DFT results

Measurements on Li2ZrO3 (C2/c) find a formation enthalpy of -1760.2 kJ/mol (298.15 K). We ran GGA-PBE on monoclinic Li2ZrO3 [C2/c] and found that its formation energy is -2.74 eV per atom.